Simulation summary

At the DFT (PBEsol) level, a neutral Cl-site vacancy (V_Cl) (1-fold site) in Cs2TlCl5 (space group I4mm) (32-atom simulation cell, with respect to the elemental phases) shows an E_form of 1.64 eV.
According to r2SCAN+rVV10, Rb2K2Mg4Bi3Sb (space group I4mm) (remark: doubtful: it includes the strain energy of another functional's geometry) has a formation energy from the elements of -0.63 eV per atom.
At the DFT (r2SCAN) level, Y-site La (La_Y) in Y3Sc2Sb3 (space group P63/mcm) (8.33% La-doped) shows a lattice constant a of 8.806 Å, a c of 6.153 Å, a doped-site bond distance d_avg, averaged over the 15 nearest neighbours of 3.586 Å and a volumetric strain based on volume per atom of 1.121 %.
At the r2SCAN+rVV10 level, a neutral Mo-site vacancy (V_Mo) (14-fold site) in Ti2TaMo6 (space group C2/m) (27 atoms per supercell) shows a DOS near E_F (about ±0.4 eV) of 0.913 states/eV per atom.
At the DFT (PBEsol) level, Hf-site Y (Y_Hf) in Hf2V2C3 (space group C2/m) (substituted fraction x = 1/10) shows an energy of substitution of 1.41 eV.
According to DFT (PBEsol), the (001) surface of YbAuIn2 (space group Cmcm) (7.5 Å film) has a WF of 3.95 eV.
At the AM05 level, Zn-site Re (Re_Zn) in beta-zinc molybdate (substituted fraction x = 1/4) shows a net magnetic moment of the simulation cell (spin only) of 1.041 Bohr magnetons.
According to DFT (PBEsol), the (001) face of Fe2Ir (space group C2/m) (11.7 Å thin film) has a DOS near E_F (about ±0.2 eV) of 1.254 states/eV per atom, a spin polarisation near the Fermi level of 5.51 % and a max. atomic spin moment m_s of 2.509 Bohr magnetons.